Computed values

At the HSE06 ΔSCF on r²SCAN geometries level, a Ga atom (neighbours O at 1.84, 1.85, 2.06 and 2.09 Å; H at 1.60 Å; nearest metal Zn at 2.98 Å; 1.6 Å from the defect) at an O vacancy holding one H (charge -1; as H on metal; the missing O was bonded to 3 In and 1 Ga; nearest metals Ga at 2.0 Å, In at 2.3 Å, In at 2.3 Å, In at 2.4 Å and Ga at 2.8 Å) in amorphous In-Ga-Zn oxide (In:Ga:Zn = 2:3:1) (remark: not checked against measurements; a learned potential made the glass; it may ionize in a larger cell; metals trap two of the electrons, and in HSE06 such forms are almost never as stable as charge +1; includes a lasting rearrangement of the glass; without the cell's charged background, about 0.2 eV higher per unit of positive charge) shows a Ga 2p core-level binding energy shift relative to the Ga average in the defect-free film of -0.49 eV.
At the LAK ΔSCF on r²SCAN geometries level, a Ga atom (with a share of the trapped electrons; neighbours O at 1.86, 1.95 and 2.01 Å; nearest metal Zn at 2.42 Å; 1.7 Å from the defect) at an O vacancy with one H 2.3 Å away (charge -1; as H on metal; the missing O was bonded to 2 Ga and 1 Zn; the metals nearest to the vacant site are Zn at 1.2 Å, Ga at 1.7 Å, Ga at 2.5 Å, Ga at 3.0 Å and Ga at 3.1 Å) in amorphous Ga-Zn-O with Ga:Zn = 2:1 (remark: not checked against measurements; a learned potential made the glass; metals trap two of the electrons; without the cell's charged background, about 0.2 eV higher per unit of positive charge) shows a Ga 2p core-level binding energy shift relative to the Ga average in the defect-free film of -0.64 eV.
At the HSE06 ΔSCF on r²SCAN geometries level, a Ga atom (with a share of the trapped electrons; neighbours O at 1.88, 1.96 and 2.01 Å; nearest metal Ga at 2.50 Å; 3.27 Å from the defect) at interstitial H (charge -1; as a hydroxyl; nearest metals Ga at 2.4 Å, Ga at 2.4 Å, Ga at 2.5 Å, Ga at 3.0 Å and Ga at 3.2 Å) in amorphous Ga2O3 (remark: not checked against measurements; a learned potential made the glass; metals trap two of the electrons; without the cell's charged background, about 0.2 eV higher per unit of positive charge) shows a Ga 2p core-level binding energy shift relative to the Ga average in the defect-free film of -0.75 eV.
At the PBEsol ΔSCF on HSE06 geometries level, a Ga atom (bonded to 3 N at 1.93 to 1.95 Å and 1 O at 1.94 Å; bonded to the added O; 1.6 Å into the Al0.25Ga0.75N from the interface at the N face (000-1) of Al0.25Ga0.75N) at an N dangling bond (backed by two Ga and one Al) with O in place of the N (charge 0; 1.2 Å into the Al0.25Ga0.75N from the interface at the N face (000-1) of Al0.25Ga0.75N) in a stack of Al$_{0.25}$Ga$_{0.75}$N(0001)–Al$_{2}$O$_{3}$ interface structure (remark: atoms' shifts narrowly missed their lab check; one small model of the interface; the glass has partly ordered) shows a Ga 2p binding energy shift with respect to the same atom without the defect of 0.23 eV, an initial-state part of the defect-induced Ga 2p BE shift (same atom, with vs. without the defect) of 0.13 eV and a final-state (screening) contribution to the Ga 2p binding energy shift relative to the same atom in the defect-free structure of 0.10 eV.
At the r²SCAN ΔSCF level, a Ga atom (neighbours O at 1.93, 1.94, 1.99 and 2.11 Å; H at 1.55 Å; nearest metal Ga at 2.83 Å; 1.55 Å from the defect) at interstitial H (charge -1; as H on metal; nearest metals Ga at 1.5 Å, Zn at 2.1 Å, Ga at 2.7 Å, Zn at 2.9 Å and Ga at 3.1 Å) in amorphous Ga-Zn-O with Ga:Zn = 1:1 (remark: not checked against measurements; a learned potential made the glass; usually not the lowest form at this charge; without the cell's charged background, about 0.2 eV higher per unit of positive charge) shows a Ga 2p core-level binding energy shift relative to the Ga average in the defect-free film of -0.49 eV.
According to LAK ΔSCF on r²SCAN geometries, a Ga atom (with a share of the trapped electrons; neighbours O at 1.92, 1.92 and 1.98 Å; nearest metal Zn at 2.62 Å; 3.78 Å from the defect) at an O vacancy holding one H (charge -1; as H on metal; the missing O was bonded to 4 Zn; nearest metals Zn at 1.7 Å, Zn at 2.0 Å, Zn at 2.3 Å, Zn at 2.7 Å and Zn at 3.3 Å) in amorphous Ga-Zn-O with Ga:Zn = 1:2 (remark: not checked against measurements; a learned potential made the glass; it may ionize in a larger cell; metals trap two of the electrons, and in HSE06 such forms are almost never as stable as charge +1; includes a lasting rearrangement of the glass; without the cell's charged background, about 0.2 eV higher per unit of positive charge) has a Ga 2p core-level binding energy shift relative to the Ga average in the defect-free film of -1.14 eV.
At the LAK ΔSCF on r²SCAN geometries level, a Ga atom (with a share of the trapped electrons; neighbours O at 1.86, 1.89 and 1.96 Å; nearest metal Ga at 2.49 Å; 1.52 Å from the defect) at an O vacancy (charge 0; the missing O was bonded to 3 Ga; nearest metals Ga at 1.5 Å, Ga at 1.7 Å, Ga at 2.4 Å, Ga at 3.1 Å and Ga at 3.4 Å) in amorphous Ga-Zn-O with Ga:Zn = 5:1 (remark: not checked against measurements; a learned potential made the glass) shows a Ga 2p core-level binding energy shift relative to the Ga average in the defect-free film of -0.42 eV.
At the LAK ΔSCF on r²SCAN geometries level, a Ga atom (neighbours O at 1.83, 1.84 and 1.85 Å; H at 1.62 Å; nearest metal Ga at 3.08 Å; 1.62 Å from the defect) at an O vacancy with one H 3.1 Å away (charge -1; as H on metal; the missing O was bonded to 2 Ga and 1 Zn; the metals nearest to the vacant site are In at 1.8 Å, Zn at 2.1 Å, Ga at 2.7 Å, In at 3.0 Å and Ga at 3.1 Å) in amorphous In-Ga-Zn oxide (In:Ga:Zn = 1:1:2) (remark: not checked against measurements; a learned potential made the glass; it may ionize in a larger cell; metals trap two of the electrons, and in HSE06 such forms are almost never as stable as charge +1; without the cell's charged background, about 0.2 eV higher per unit of positive charge) shows a Ga 2p core-level binding energy shift relative to the Ga average in the defect-free film of -0.20 eV.
According to r²SCAN ΔSCF, a vacancy of Ga next to a vacancy of Sb in zinc-blende GaSb (F-43m) (charge -2, atom: Ga with 4 Sb at 2.64 to 2.68 Å, 4.2 Å from the defect) (remark: such values missed their lab check, which had only other elements; one k-point can split like atoms by about 0.3 eV) has a Ga 2p binding energy shift with respect to the pristine bulk of -0.60 eV, a Ga 2p initial-state CLS vs. defect-free bulk of -0.58 eV and a final-state contribution to the Ga 2p core-level shift relative to the perfect crystal of -0.02 eV.
According to r²SCAN ΔSCF, a Ga atom (neighbours O at 1.79, 1.80, 1.89 and 1.91 Å; nearest metal In at 2.80 Å; 2.71 Å from the defect) at an O vacancy (charge +2; the missing O was bonded to 3 Ga; nearest metals Ga at 2.4 Å, Ga at 2.7 Å, Ga at 2.9 Å, Ga at 3.3 Å and Ga at 3.5 Å) in amorphous InGaZnO_x (In/Ga/Zn molar ratio 1/4/1) (remark: not checked against measurements; a learned potential made the glass; without the cell's charged background, about 0.2 eV higher per unit of positive charge) has a Ga 2p core-level binding energy shift relative to the Ga average in the defect-free film of 0.41 eV.
At the LAK ΔSCF on r²SCAN geometries level, a random atom in amorphous In-Ga-O with In:Ga = 2:1 (undefected) (remark: not checked against measurements; a learned potential made the glass) shows a ΔE$_{B}$(Ga 2p) relative to the Ga average in the defect-free film (mean of 16 sites) of 0.01 eV, a ΔBE(Ga 2p) relative to the Ga mean in the defect-free film (min of 16 sites) of -0.67 eV, a highest Ga 2p core-level shift among 16 sites, relative to the mean Ga 2p binding energy of the defect-free film of 0.48 eV, a site-to-site variation (1σ) in the Ga 2p core-level shift across 16 sites of 0.28 eV, a mean Ga 2p binding energy of the 7 sites bound to 4 O minus that of all Ga atoms in the defect-free film of 0.07 eV and a mean Ga 2p binding energy of the 8 sites bound to 5 O minus that of all Ga atoms in the defect-free film of 0.04 eV.
At the r²SCAN ΔSCF level, a Ga atom (with a share of the trapped electrons; neighbours O at 1.78, 1.93 and 1.94 Å; nearest metal Ga at 2.39 Å; 2.5 Å from the defect) at an O vacancy holding one H (charge -1; as H on metal; the missing O was bonded to 3 Ga; nearest metals Ga at 1.9 Å, Ga at 2.2 Å, Ga at 2.5 Å, Ga at 2.5 Å and Ga at 2.9 Å) in amorphous In-Ga oxide (In:Ga = 1:2) (remark: not checked against measurements; a learned potential made the glass; metals trap two of the electrons, and in HSE06 such forms are almost never as stable as charge +1; includes a lasting rearrangement of the glass; without the cell's charged background, about 0.2 eV higher per unit of positive charge) shows a Ga 2p core-level binding energy shift relative to the Ga average in the defect-free film of -0.83 eV.
At the HSE06 ΔSCF on r²SCAN geometries level, a Ga atom (with a share of the trapped electrons; neighbours O at 1.92, 1.92 and 1.99 Å; nearest metal In at 2.72 Å; 2.61 Å from the defect) at interstitial H (charge -1; as a hydroxyl; nearest metals Ga at 2.3 Å, Ga at 2.4 Å, In at 2.5 Å, Ga at 2.6 Å and In at 2.9 Å) in amorphous InGaZnO_x (In/Ga/Zn molar ratio 1/2/1) (remark: not checked against measurements; a learned potential made the glass; metals trap two of the electrons, and in HSE06 such forms are almost never as stable as charge +1; includes a lasting rearrangement of the glass; without the cell's charged background, about 0.2 eV higher per unit of positive charge) shows a Ga 2p core-level binding energy shift relative to the Ga average in the defect-free film of -0.03 eV.
According to r²SCAN ΔSCF, a Ga atom (neighbours O at 1.83, 1.87 and 1.88 Å; H at 1.58 Å; nearest metal In at 3.04 Å; 1.58 Å from the defect) at an O vacancy holding one H (charge -1; as H on metal; the missing O was bonded to 1 Ga and 3 Zn; nearest metals Zn at 1.7 Å, Ga at 2.1 Å, Zn at 2.5 Å, Zn at 2.8 Å and In at 2.8 Å) in amorphous In-Ga-Zn oxide (In:Ga:Zn = 2:1:2) (remark: not checked against measurements; a learned potential made the glass; it may ionize in a larger cell; metals trap two of the electrons, and in HSE06 such forms are almost never as stable as charge +1; without the cell's charged background, about 0.2 eV higher per unit of positive charge) has a Ga 2p core-level binding energy shift relative to the Ga average in the defect-free film of -0.27 eV.
According to PBEsol ΔSCF on HSE06 geometries, a Ga atom (bonded to 3 N at 1.89 to 1.91 Å and 1 Cl at 2.40 Å; bonded to the added Cl; 1.2 Å into the GaN from the interface at the Ga face (0001) of GaN) at a Ga dangling bond (backed by three N) with added Cl (charge +2; at the interface at the Ga face (0001) of GaN) in a stack of GaN(0001)–Al$_{2}$SiO$_{5}$ interface structure (remark: atoms' shifts narrowly missed their lab check; one small model of the interface; includes a wider rearrangement of the stack; atoms move off their sites) has a Ga 2p binding energy shift with respect to the same atom without the defect of 1.39 eV, an initial-state part of the defect-induced Ga 2p BE shift (same atom, with vs. without the defect) of 1.38 eV and a final-state (screening) contribution to the Ga 2p binding energy shift relative to the same atom in the defect-free structure of 0.01 eV.
According to PBEsol ΔSCF on HSE06 geometries, a Ga atom (bonded to 4 O at 1.81 to 1.97 Å; 2.7 Å from the defect's centre; 3.0 Å into the amorphous InGaZnO4 from the interface) at an O vacancy with added Cl (charge +1; 2.5 Å into the amorphous InGaZnO4 from the interface) in a stack of amorphous InGaZnO$_{4}$ capped with amorphous SiO$_{2}$ (remark: atoms' shifts narrowly missed their lab check; one small model of the interface; includes a wider rearrangement of the stack) has a Ga 2p XPS peak shift toward higher binding energy from the average position inside the amorphous InGaZnO$_{4}$ before the defect is introduced of 0.27 eV, an initial-state (IS) core-level shift ΔE$_{IS}$ of Ga 2p, with the mean binding energy inside the defect-free amorphous InGaZnO$_{4}$ taken as zero of 0.30 eV and a final-state term in ΔE$_{B}$(Ga 2p), taking the interior mean of the defect-free amorphous InGaZnO$_{4}$ as zero of -0.03 eV.
At the PBEsol ΔSCF on HSE06 geometries level, a Ga atom (bonded to 5 O at 1.91 to 2.01 Å; 3.7 Å from the defect's centre; 0.6 Å into the amorphous InGaZnO4 from the interface) at a Ga vacancy with added 2 H (charge -1; 2.3 Å into the amorphous InGaZnO4 from the interface) in a stack of amorphous InGaZnO$_{4}$ capped with amorphous Al$_{2}$O$_{3}$ (remark: atoms' shifts narrowly missed their lab check; one small model of the interface; includes a wider rearrangement of the stack; an unsure alignment; the passivant doesn't stay bonded at the defect) shows a Ga 2p binding energy shift with respect to the same atom without the defect of -0.78 eV, an initial-state part of the defect-induced Ga 2p BE shift (same atom, with vs. without the defect) of -0.84 eV and a final-state (screening) contribution to the Ga 2p binding energy shift relative to the same atom in the defect-free structure of 0.06 eV.
According to r²SCAN ΔSCF, the nearest metal to an H on metal at an O vacancy holding two H (charge +2) in amorphous In-Ga-O with In:Ga = 1:1 (remark: not checked against measurements; a learned potential made the glass; without the cell's charged background, about 0.2 eV higher per unit of positive charge; some sites aren't minima in HSE06) has a Ga 2p XPS binding-energy shift from the element's average in the defect-free film (mean over 7 Ga-occupied sites) of 0.32 eV, a lowest Ga 2p chemical shift from the mean gallium binding energy in the defect-free film (7 sites where the atom is gallium) of 0.14 eV and a XPS binding-energy shift of Ga 2p from the gallium average in the defect-free film (highest value among 7 sites where the probed atom is Ga) of 0.78 eV.
At the r²SCAN ΔSCF on HSE06 geometries level, a Ga atom (bonded to 3 O at 1.89 to 1.92 Å and 1 In at 2.71 Å; 1.8 Å from the defect's centre; 1.2 Å into the amorphous In3GaZn2O8 from the interface) at an O vacancy (charge 0; 1.1 Å into the amorphous In3GaZn2O8 from the interface) in a stack of amorphous In$_{3}$GaZn$_{2}$O$_{8}$ capped with amorphous Al$_{2}$O$_{3}$ (remark: atoms' shifts narrowly missed their lab check; one small model of the interface; includes a wider rearrangement of the stack; atoms move off their sites) shows a Ga 2p XPS peak shift toward higher binding energy from the average position inside the amorphous In$_{3}$GaZn$_{2}$O$_{8}$ before the defect is introduced of -0.31 eV.
At the LAK ΔSCF on r²SCAN geometries level, a Ga atom (with a share of the trapped electrons; neighbours O at 1.85, 1.87 and 1.90 Å; nearest metal In at 2.80 Å; 1.52 Å from the defect) at an O vacancy with one H 2.1 Å away (charge -1; as H on metal; the missing O was bonded to 2 In and 1 Ga; the metals nearest to the vacant site are Ga at 1.5 Å, In at 1.7 Å, In at 2.3 Å, Ga at 3.8 Å and In at 3.9 Å) in amorphous InGaZnO_x (In/Ga/Zn molar ratio 2/1/1) (remark: not checked against measurements; a learned potential made the glass; metals trap two of the electrons, and in HSE06 such forms are almost never as stable as charge +1; without the cell's charged background, about 0.2 eV higher per unit of positive charge) shows a Ga 2p core-level binding energy shift relative to the Ga average in the defect-free film of -0.34 eV.
According to PBEsol ΔSCF on r²SCAN geometries, Ga on As's site next to a vacancy of As in zinc-blende GaAs (F-43m) (charge +1, atom: Ga with 3 As at 2.40 to 2.41 Å, 3.6 Å from the defect) (remark: such values missed their lab check, which had only other elements; one k-point can split like atoms by about 0.3 eV) has a Ga 2p binding energy shift with respect to the pristine bulk of 0.45 eV.
According to r²SCAN ΔSCF, the point defect Ru$_{\mathrm{Ga}}$ in 3C-GaP (charge +1, atom: Ga with 4 P at 2.35 to 2.41 Å, 3.8 Å from the defect) (remark: such values missed their lab check, which had only other elements; one k-point can split like atoms by about 0.3 eV) has a Ga 2p binding energy shift with respect to the pristine bulk of 0.21 eV, a Ga 2p initial-state CLS vs. defect-free bulk of 0.27 eV and a final-state contribution to the Ga 2p core-level shift relative to the perfect crystal of -0.06 eV.
At the r²SCAN ΔSCF level, the metal atom (of those within 4 Å) whose 1s level changes most at interstitial H (charge +1) in amorphous In-Ga-O with In:Ga = 1:5 (remark: not checked against measurements; a learned potential made the glass; without the cell's charged background, about 0.2 eV higher per unit of positive charge; some sites include a lasting rearrangement of the glass) shows a Ga 2p XPS binding-energy shift from the element's average in the defect-free film (mean over 24 Ga-occupied sites) of 0.17 eV, a lowest Ga 2p chemical shift from the mean gallium binding energy in the defect-free film (24 sites where the atom is gallium) of -0.31 eV, a XPS binding-energy shift of Ga 2p from the gallium average in the defect-free film (highest value among 24 sites where the probed atom is Ga) of 0.86 eV, a mean Ga 2p binding energy of the 16 sites bound to 4 O minus that of all Ga atoms in the defect-free film of 0.18 eV, a mean Ga 2p binding energy of the 6 sites bound to 5 O minus that of all Ga atoms in the defect-free film of 0.15 eV and an In 3d XPS binding-energy shift from the element's average in the defect-free film (mean over 8 In-occupied sites) of -0.05 eV.